Computed values

* NbSSe [R3m, #160]: r²SCAN+rVV10 electronic density of states near the Fermi level (within about 0.2 eV) 0.855 states/eV per atom, average band velocity magnitude at EF 2.386 10⁵ m/s
* Ti3Hf2CN4 [R3m, #160], +2.25% [0001]/[1-100] shear strain: GGA-PBE electronic density of states near the Fermi level (within about 0.2 eV) 0.354 states/eV per atom, energy difference ΔE with respect to the unstrained lattice 3.223 meV/atom, shear component of the stress tensor 4.344 GPa
* CoIrMn2 [C2/m, #12], at 7.5 GPa: LDA (remark: not the ground state) electronic density of states near the Fermi level (within about 0.2 eV) 1.525 states/eV per atom, average band velocity magnitude at EF 2.833 10⁵ m/s, maximum local spin moment 0.000 Bohr magnetons
* body-centered cubic tantalum: SCAN electronic density of states near the Fermi level (within about 0.2 eV) 1.280 states/eV per atom, average band velocity magnitude at EF 6.349 10⁵ m/s
* IrO2 [Fm-3m], on the lattice of HfO2: GGA-PBE electronic density of states near the Fermi level (within about 0.2 eV) 0.471 states/eV per atom, average band velocity magnitude at EF 4.668 10⁵ m/s, C11 386.0 GPa, C12 108.0 GPa, C44 -23.94 GPa, maximum local spin moment 0.000 Bohr magnetons
* ordered Sr0.5Ca0.5RuO3 [Amm2, #38], -3% uniaxial deformation along [010], cell otherwise fixed: GGA-PBEsol electronic density of states near the Fermi level (within about 0.2 eV) 0.729 states/eV per atom, energy difference ΔE with respect to the unstrained lattice 13.75 meV/atom, uniaxial stress σ (positive in tension) -12.05 GPa
* TiBiO3 [R3m, #160]: GGA-PBEsol electronic density of states near the Fermi level (within about 0.2 eV) 0.589 states/eV per atom
* Al3NiRu2 [Cmmm, #65], -0.75% (001) biaxial strain: GGA-PBEsol (remark: doubtful: the average over energy may be far from the value at the Fermi level itself, and can even change the other way) electronic density of states near the Fermi level (within about 0.2 eV) 0.245 states/eV per atom
* NiZrSi2 [Pmn21, #31], +1.6% (001) biaxial strain: r²SCAN electronic density of states near the Fermi level (within about 0.2 eV) 0.258 states/eV per atom
* ordered Nb0.5Ta0.5Mo [Fm-3m, #225], -1% (001) biaxial strain: optB86b-vdW electronic density of states near the Fermi level (within about 0.2 eV) 0.575 states/eV per atom
* InSbTe3 [P-1, #2]: r²SCAN electronic density of states near the Fermi level (within about 0.2 eV) 0.251 states/eV per atom
* RhO2 (rhodium dioxide), 2D sheet: GGA-PBE electronic density of states near the Fermi level (within about 0.2 eV) 0.956 states/eV per atom